DFT results

r2SCAN predicts that lutetium oxyselenide (P-3m1) has a static dielectric constant of 13.6.
r2SCAN gives Y2In2Se3S3 (P1) a static dielectric constant of 19.1.